First-principles data

Q: What does PBEsol with spin–orbit coupling give for Pt5PbSi (space group P4/mmm)?
A: The intraband plasma frequency Ωp is 2.3 eV, the r.m.s. band velocity at the Fermi level is 0.43 ×10⁶ m/s, the electron–phonon coupling-weighted log-average phonon energy ħω_log is 9.9 meV, the α²F(ω)/ω-weighted RMS phonon energy is 14 meV, the electron-phonon coupling constant λ times mean square phonon energy is 33 meV² and the phonon energy ħω where cumulative λ(ω) reaches λ/2 is 10 meV.

Task: estimate the r²SCAN result for TbCo2Si2 (terbium cobalt silicide) (space group I4/mmm, tetragonal).
Answer: intraband plasma frequency Ωp 4.1 eV, r.m.s. band velocity at the Fermi level 0.47 ×10⁶ m/s, density of states at the Fermi level for both spins 0.43 per eV per atom, λep 0.18, λtr 0.20 and phonon energy at which the cumulative transport electron-phonon coupling reaches half its total 23 meV

Q: What does r²SCAN give for Hf3N (hafnium nitride) (space group P6322, hexagonal)?
A: The intraband plasma frequency Ωp is 2.1 eV, the r.m.s. band velocity at the Fermi level is 0.36 ×10⁶ m/s, the electron–phonon coupling-weighted log-average phonon energy ħω_log is 14 meV, the α²F(ω)/ω-weighted RMS phonon energy is 23 meV, the electron-phonon coupling constant λ times mean square phonon energy is 120 meV² and the phonon energy ħω where cumulative λ(ω) reaches λ/2 is 12 meV.

Task: estimate the r²SCAN result for Sc3Cu4Ge2Si2 (space group Immm).
Answer: plasma energy ħω_p along a 3.7 eV, plasma frequency along the b axis 3.2 eV and plasma energy along the c axis 2.4 eV

Task: estimate the r²SCAN result for Sc4PdPt2Zn intermetallic (space group R-3m, rhombohedral).
Answer: plasma energy ħω_p along a 4.9 eV and plasma energy along the c axis 4.5 eV

Task: estimate the r²SCAN result for Hf2Al (space group I4/mcm).
Answer: intraband plasma frequency Ωp 3.7 eV, r.m.s. band velocity at the Fermi level 0.34 ×10⁶ m/s, electron–phonon coupling-weighted log-average phonon energy ħω_log 12 meV, α²F(ω)/ω-weighted RMS phonon energy 17 meV, electron-phonon coupling constant λ times mean square phonon energy 160 meV² and phonon energy ħω where cumulative λ(ω) reaches λ/2 11 meV

Task: estimate the PBEsol with spin–orbit coupling result for B11 TiAu (space group P4/nmm).
Answer: intraband plasma frequency Ωp 3.9 eV, r.m.s. band velocity at the Fermi level 0.43 ×10⁶ m/s, electron–phonon coupling-weighted log-average phonon energy ħω_log 16 meV, α²F(ω)/ω-weighted RMS phonon energy 22 meV, electron-phonon coupling constant λ times mean square phonon energy 110 meV² and phonon energy ħω where cumulative λ(ω) reaches λ/2 14 meV

Q: What does r²SCAN give for LaNiCu4 intermetallic (space group P-6m2, hexagonal)?
A: The intraband plasma frequency Ωp is 4.0 eV, the r.m.s. band velocity at the Fermi level is 0.46 ×10⁶ m/s, the electron–phonon coupling-weighted log-average phonon energy ħω_log is 13 meV, the α²F(ω)/ω-weighted RMS phonon energy is 15 meV, the electron-phonon coupling constant λ times mean square phonon energy is 67 meV² and the phonon energy ħω where cumulative λ(ω) reaches λ/2 is 14 meV.

Task: estimate the PBEsol with spin–orbit coupling result for PdSbSe (space group P213).
Answer: intraband plasma frequency Ωp 3.2 eV, r.m.s. band velocity at the Fermi level 0.43 ×10⁶ m/s, density of states at the Fermi level for both spins 0.45 per eV per atom, λep 0.37, λtr 0.36 and phonon energy at which the cumulative transport electron-phonon coupling reaches half its total 13 meV

Q: What does r²SCAN give for SrPdZn intermetallic (space group Pnma, orthorhombic)?
A: The intraband plasma frequency Ωp is 4.3 eV, the r.m.s. band velocity at the Fermi level is 0.65 ×10⁶ m/s, the electron–phonon coupling-weighted log-average phonon energy ħω_log is 11 meV, the α²F(ω)/ω-weighted RMS phonon energy is 12 meV, the electron-phonon coupling constant λ times mean square phonon energy is 40 meV² and the phonon energy ħω where cumulative λ(ω) reaches λ/2 is 11 meV.

Task: estimate the PBEsol with spin–orbit coupling result for Y3NiPt2Zn3 intermetallic (space group P-62m, hexagonal).
Answer: plasma energy ħω_p along a 2.9 eV and plasma energy along the c axis 4.6 eV

Q: What does r²SCAN give for Sc3AgGa5 intermetallic (space group P-62m, hexagonal)?
A: The intraband plasma frequency Ωp is 3.1 eV, the r.m.s. band velocity at the Fermi level is 0.34 ×10⁶ m/s, the electron–phonon coupling-weighted log-average phonon energy ħω_log is 14 meV, the α²F(ω)/ω-weighted RMS phonon energy is 18 meV, the electron-phonon coupling constant λ times mean square phonon energy is 260 meV² and the phonon energy ħω where cumulative λ(ω) reaches λ/2 is 14 meV.